| formula | space group | method | heat of formation [eV atom⁻¹] |
|---|---|---|---|
| In5Al2N3As4 | R3m, no. 160 | DFT (PBEsol) | -0.01 |